Formula; Space group; Method; Heyd–Scuseria–Ernzerhof (HSE06) bulk modulus B [GPa]; Shear modulus (HSE06) [GPa]; Modulus of elasticity (HSE06) [GPa]
lithium beryllium nitride LiBeN; P2_1/c; HSE06 hybrid DFT; 101; 71; 172